First-principles data

Compound  Space group  System  Theory  Remark  Result
bare silicon (111) in the adatom and rest-atom (2×2) reconstruction  -  O atom (in C2H4O2; bonded to H and C) of reacted acetic acid (inserted into a surface Si-Si bond), coverage 0.65 per nm²  r2SCAN+rVV10  the real surface's full reconstruction is left out; other products may be lower  d(O–H) 0.98 Å; d(O–C) 1.38 Å; z coordinate relative to the highest non-hydrogen atom of the slab without adsorbate 1.4 Å
gas-phase abstraction TS connecting the reactants YCl3 + CH3 to the products YCl2 + CH3Cl  -  doublet path  ωB97X-D3(BJ)  -  r(Y–Cl) for the bond being broken 2.55 Å; Mayer bond order of the scissile yttrium–chlorine bond 0.76; distance between the C and Cl atoms of the bond being made 1.95 Å; Mayer bond order of the developing carbon–chlorine bond 0.65
initially bare monoclinic HfO2(-111), then modified (O replaced by 2 Br: 0.8 per nm²)  -  recoil ejection of HfBr2 from the surface, kick along the outward normal to the group HfBr2 as a whole with ligands that it shared with its neighbours, which has 5 Hf-O and 3 Br-Hf bonds to the surface and whose Hf lies 1.98 Å below the highest atom, 1.31 nm² cell at 0 K, one trajectory after a recoil of 18.18 eV, the departing fragment being the kicked atoms with any ligands that hung on them, less any that have broken away  r2SCAN molecular dynamics  -  highest inward force on the departing fragment 6.82 eV/Å; elevation gain of the outgoing fragment where the pull-back force peaks 0.78 Å
alpha-aluminium oxide  No. 167  substitutional magnesium on the aluminum site next to substitutional zirconium on the aluminum site, charge 0, atom: Mg with 6 O at 1.90 to 2.13 Å, part of the defect  r2SCAN ΔSCF  such values missed their lab check, which had only other elements; the frozen core may make Mg's shifts 10 to 20% too large  Mg 2p core-level shift with respect to Mg_Al in the -1 charge state 0.57 eV; initial-state term of ΔEB(Mg 2p) (reference: Mg on the Al site, defect charge -1) 0.60 eV; final-state relaxation contribution to the Mg 2p BE shift (reference: Mg on the Al sublattice at charge -1) -0.03 eV
bare (0001)-oriented cobalt surface  -  Cl atom (bonded to Al, and to 2 Co of the surface) of intact adsorbed AlMe2Cl, coverage 1.19 per nm²  r2SCAN ΔSCF on r2SCAN+rVV10 geometries  not checked against measurements; partly dissociated, with a bond stretched by over 18%; at best metastable, as a reacted form is lower  core-level Cl 2p3/2 binding-energy shift (relative to Cl bonded to Al in gaseous AlMe2Cl, after adding the adsorbate-free surface's work function) -1.50 eV; initial-state part of the Cl 2p3/2 shift (relative to Cl bonded to Al in gaseous AlMe2Cl, after adding the adsorbate-free surface's work function) 1.66 eV; final-state (screening) part of the Cl 2p3/2 shift (relative to Cl bonded to Al in gaseous AlMe2Cl, after adding the adsorbate-free surface's work function) -3.16 eV
SiH3SiHSiH3 adsorbed on Br-precovered (7.9 nm⁻²) Si-terminated TaSi2(10-12)  -  1.53 nm² cell  optB88-vdW//rev-vdW-DF2  the same calculation in rev-vdW-DF2 missed its lab check on clean surfaces; the surface itself rearranges; an adsorbed state may be short-lived; the layer has a lower arrangement that the search missed; may include a further rebuilding of the surface  formation energy with SiH4(g) and H2(g) as reference states 0.51 eV
bare TiN(100)  -  C atom (in C6H14N; bonded to H, N and 2 C; one of 2 alike) of the adsorbed product of the step SiH3* → SiH2* + H* (earlier: SiH3(NiPr2) dissociates at its bond to NiPr2), coverage 0.86 per nm²  r2SCAN+rVV10  the product may have lower forms  d(C–H) 1.10 Å; d(C–N) 1.47 Å; d_C-C 1.53 Å; z coordinate relative to the highest non-hydrogen atom of the slab without adsorbate 3.1 Å
Ga2O3 (amorphous)  -  11 non-hydroxyl O atoms (those within 4 Å of the defect) at interstitial H (charge -1; as a hydroxyl; nearest metals Ga at 2.4 Å, Ga at 2.5 Å, Ga at 2.7 Å, Ga at 2.7 Å and Ga at 2.8 Å)  DFT-r2SCAN  not checked against measurements; a learned potential made the glass; metals trap two of the electrons; without the cell's charged background, about 0.2 eV higher per unit of positive charge  site-averaged initial-state O 1s CLBE shift relative to the same sites without the defect -0.01 eV